First-principles data

At the r²SCAN level, hexagonal AgCN (silver(I) cyanide) (No. 183) shows a directionally averaged hole effective mass (harmonic mean) of 1.387 m_e.
According to GGA-PBEsol, monoclinic francium silver gold sulfide Fr2AgAuS2 (No. 12) has an ε∞ (isotropic average) of 4.559 and a directionally averaged long-wavelength refractive index of 2.135.
At the r²SCAN level, rhombohedral cesium potassium indium chloride CsK2InCl6 (No. 146) (under biaxial strain of -1% in the (0001) plane) shows a computed minimum vertical band gap of 4.550 eV.
At the HSE level, rhombohedral intermetallic Ba2Rh2Zn (No. 166) shows a N(E) within ~0.2 eV of EF of 0.516 states/eV per atom.
According to r²SCAN, orthorhombic hafnium molybdenum germanide HfMoGe (No. 62) (under biaxial strain of +1% in the (010) plane) has a cell length a of 7.049 angstrom, a b lattice parameter of 3.492 angstrom, a unit-cell edge length c of 8.399 angstrom, a ρ of 11.15 g cm⁻³, an average nearest-neighbour interatomic distance of 2.628 angstrom and a distance from molybdenum to the closest atom in its first coordination shell of 2.562 angstrom.
According to GGA-PBEsol, rhombohedral intermetallic Ta2Ti3Mn (No. 166) has a cell volume per atom of 15.5 Å³/atom.
At the GGA-PBEsol level, trigonal Cs3FI2 (No. 164) shows a directionally averaged hole effective mass (harmonic mean) of 1.328 m_e, a Hill-averaged shear modulus GH of 3.86 GPa, an E_Hill of 10.52 GPa, a C11 of 14.31 GPa and a C12 of 11.35 GPa.
According to r2SCAN0, monoclinic strontium hafnium vanadium oxide SrHfV2O8 (No. 12) (uniaxial strain ε = +0.75% along [001]) has a computed minimum vertical band gap of 5.737 eV.
According to PET-OMat-S+D3(BJ) (machine-learned potential), rhombohedral InGaSSe (No. 160) (under biaxial strain of -2% in the (0001) plane) has an E(ε) − E(0) of 6.540 meV/atom and an average in-plane normal stress (+ tensile, − compressive) of -2.191 GPa.
At the r2SCAN+D3(BJ) level, monoclinic In2Ga2STe3 (No. 6) shows a directionally averaged hole effective mass (harmonic mean) of 0.390 m_e and a largest normal-mode wavenumber at the simulation cell's Brillouin-zone center of 273.4 1/cm.
At the LDA level, orthorhombic intermetallic La2ZnCu (No. 38) shows a cell volume per atom of 23.3 Å³/atom.
According to B1WC, tetragonal barium magnesium arsenide BaMg2As2 (No. 139) has a computed minimum vertical band gap of 1.889 eV.
According to LDA, cubic intermetallic TiTaNb2 (No. 225) (cell parameters taken from TiTaMo2) has a frequency of the lowest Γ-point optical mode (negative values denote imaginary frequencies) of 166.5 1/cm.
At the GGA-PBEsol level, tetragonal intermetallic ZrAu4 (No. 87) shows a N(E) within ~0.2 eV of EF of 0.384 states/eV per atom, a Hill-averaged shear modulus GH of 43.96 GPa, an E_Hill of 121.5 GPa, a C11 of 206.7 GPa, a C12 of 149.3 GPa and a C13 of 157.3 GPa.
At the PET-MAD-S 1.6 (machine-learned potential) level, Zr2N2O (I4/mmm) shows a C44 of 18.20 GPa, a Hill-averaged Poisson ratio of 0.375, an aggregate compressional wave velocity VP of 6.772 km s⁻¹, a transverse acoustic velocity vT in polycrystalline form of 3.029 km s⁻¹ and a Debye temperature from elastic constants of 389.5 K.
According to PET-MAD-S 1.6 (machine-learned potential), HfZr4TaN6 (P3m1) has a Hill-averaged shear modulus GH of 172.9 GPa, an E_Hill of 414.9 GPa, a C11 of 474.2 GPa, a C12 of 108.5 GPa, a C13 of 97.93 GPa and a C33 of 517.3 GPa.
According to HISS, monoclinic Ga2PSb (No. 8) has a computed VBM–CBM gap of 1.37 eV.
According to PBEsol+DMFT, orthorhombic strontium copper oxide SrCu2O3 (No. 65) has a highest long-lived on-site d-electron moment in the paramagnetic (PM) phase of 0.789 μ_B and an instantaneous d-shell moment (maximum over sites) of 0.918 μ_B.
According to GGA-PBEsol, Na2RaSnSe4 (I-42m) has a computed VBM–CBM gap of 1.72 eV.
At the LDA level, monoclinic MgHfAsP (No. 10) shows a N(E) within ~0.4 eV of EF of 0.191 states/eV per atom and an energy of mixing ΔE_mix (reference states: MgHfAs2 and MgHfP2, both in space group R-3m) of 10.49 meV/atom.
According to MS2, orthorhombic In2Al2N3As (No. 35) has a cell volume per atom of 15.4 Å³/atom.
According to GGA-PBEsol, WCoPt (Imm2) (-1% uniaxial strain along [010]) (remark: without LO-TO splitting) has a top zone-centre optical mode of 233 1/cm.
At the vdW-DF2 level, BaSc2Ag3 (P4/mmm) (on the lattice of BaY2Ag3) shows a N(E) within ~0.2 eV of EF of 1.110 states/eV per atom.
According to r²SCAN, monoclinic vanadium molybdenum germanide VMoGe4 (No. 12) has a N(E) within ~0.2 eV of EF of 0.381 states/eV per atom.
According to N12, orthorhombic Mg2PSb3 (No. 36) (remark: without LO-TO splitting) has a top zone-centre optical mode of 332 1/cm.
According to r²SCAN, cubic Be4TeO3 (No. 215) has a ρ of 4.210 g cm⁻³, an average nearest-neighbour interatomic distance of 1.863 angstrom, a cell length a of 4.371 angstrom, a Te–neighbour distance averaged over the 4 closest atoms of 2.169 angstrom and an O–neighbour distance averaged over the 4 closest atoms of 1.819 angstrom.
At the PET-OMat-S (machine-learned potential) level, hexagonal intermetallic TiAg2 (No. 191) shows an E_form of 0.08 eV/atom.
According to LDA, rhombohedral MoGeO2 (No. 166) (uniaxial strain ε = -2% along [11-20]) (remark: doubtful) has a N(E) within ~0.2 eV of EF of 0.337 states/eV per atom.
According to r²SCAN, rhombohedral tin germanide SnGe4 (No. 160) (uniaxial strain ε = +1.6% along [0001]) has a frequency of the lowest Γ-point optical mode (negative values denote imaginary frequencies) of 40.15 1/cm.
According to MACE-MPA-0 (machine-learned potential), La2Cu2Al5Ga (Amm2) has an E_form of -0.52 eV/atom.
According to GGA-PBEsol, Ba2SrHf2O7 (I4/mmm) has a C33 of 238.2 GPa, a C44 of 53.20 GPa, a Hill-averaged Poisson ratio of 0.271, an aggregate compressional wave velocity VP of 5.563 km s⁻¹, a transverse acoustic velocity vT in polycrystalline form of 3.116 km s⁻¹ and a Debye temperature from elastic constants of 416.1 K.
According to SCAN, Nb2CrMn (Fm-3m) has a N(E) within ~0.2 eV of EF of 0.825 states/eV per atom and a ⟨vF⟩ of 4.123 10⁵ m/s.